First-principles data

Formula, Space group, Case, Theory, Remark, Result
bare GaN(10-10), -, "surface N atom (bonded to 3 Ga, and to C of the adsorbate; level with the adsorbate-free surface's top heavy atom; one of 2 alike) beside intact adsorbed hexafluorobutadiene, coverage 1.01 per nm²", r²SCAN+rVV10, -, N-Ga bond length (min) 1.92 angstrom; max. N-Ga bond distance 2.08 angstrom; N–C bond length to the adsorbate 1.43 angstrom
sinoite (Si2N2O), -, "vanadium-on-Si substitution, charge 0, spin 1/2, about C1 symmetry, nucleus: Si with 1 O at 1.62 Å and 3 N at 1.71 to 1.73 Å, 3.16 Å from the atom with the most spin", r²SCAN on HSE06 geometries, -, Voronoi spin population of the atom 0.007 electrons
"amorphous-phase SiO2, θ(F) = 4.1 nm⁻²", -, "ligand transfer F* + Ga(CH3)3 → CH3* + GaF(CH3)2, which hands CH3 to a top Si atom (originally bonded to 3 O and 1 F), simulation cell with a 1.45 nm² cross-section parallel to the surface", transition-state theory on HSE06-D3(BJ)//r²SCAN+rVV10, "r2SCAN+rVV10 missed its lab check on barriers; one patch of a glass that a learned potential made; the surface is metastable, as it has a lower form", "common logarithm of the reaction frequency per free site in s⁻¹ at 150 °C, gas supplied at 1 Torr -11.4; common logarithm of the reaction frequency per free site in s⁻¹ at 250 °C, gas supplied at 1 Torr -9.4; common logarithm of the reaction frequency per free site in s⁻¹ at 350 °C, gas supplied at 1 Torr -8.1; log10 of the rate constant (s⁻¹) from the adsorbed state at 150 °C -6.8; log10 of the rate constant (s⁻¹) from the adsorbed state at 250 °C -3.6; log10 of the rate constant (s⁻¹) from the adsorbed state at 350 °C -1.3"
MgZn3Se4, P-43m, "Ba_Mg defect, chemically ordered alloy", DFT-r2SCAN, this charge state isn't settled, "closest barium–selenium distance, charge state +1 2.95 angstrom; barium displacement from the lattice site in the +1 charge state 0.45 angstrom; closest barium–selenium distance, charge state 0 2.98 angstrom; barium displacement from the lattice site in the 0 charge state 0.10 angstrom"
atomic N adsorbed on amorphous Ta2O5 with 4.7 OH per nm², -, coverage 0.79 per nm², r²SCAN+rVV10, "not checked against measurements; one small patch, and a learned potential made the glass; the surface is metastable, as it has a lower form; a bond of the surface opens", E_ads (negative for stable adsorption) -1.52 eV; E_ads (vs. ½ N2) 3.27 eV
splitting of SiH2OC(CH3)(CHC(CH3)(O))* on Rh(100) into co-product adsorbates acetylacetonate (acac*) and SiH2*, -, acac: acetylacetonate, rev-vdW-DF2, this method missed its lab check; the saddle is mainly another motion than the bond's breaking; a reactant or product has no intact minimum; further bonds break past the saddle, "forward barrier Ea,fwd, referenced to the adsorbed reactant 0.07 eV"
alpha-Al2O3, -, "(La_Al–Zr_Al) defect complex, charge -1, spin 1, about C1 symmetry, nucleus: Al with 6 O at 1.85 to 2.01 Å, 3.47 Å from the atom with the most spin", DFT-HSE06, the isotropic part lacks core polarization, ²⁷Al Fermi contact coupling A_iso 8.47 MHz; ²⁷Al anisotropic hyperfine constant b (A∥ = a + 2b) 0.63 MHz
amorphous indium gallium zinc oxide with an atomic ratio of In:Ga:Zn = 10:1:1, -, "In atom (neighbours O at 2.09, 2.15, 2.16 and 2.21 Å; H at 1.74 Å; nearest metal Zn at 3.12 Å; 1.74 Å from the defect) at an O vacancy holding one H (charge -1; as H on metal; the missing O was bonded to 4 In; nearest metals In at 2.0 Å, In at 2.0 Å, In at 2.5 Å, In at 2.5 Å and Zn at 3.4 Å)", HSE06 ΔSCF on r²SCAN geometries, "not checked against measurements; a learned potential made the glass; it may ionize in a larger cell; metals trap two of the electrons, and in HSE06 such forms are almost never as stable as charge +1; without the cell's charged background, about 0.2 eV higher per unit of positive charge", "EB(In 3d) − ⟨EB(In 3d, defect-free film)⟩ -0.42 eV"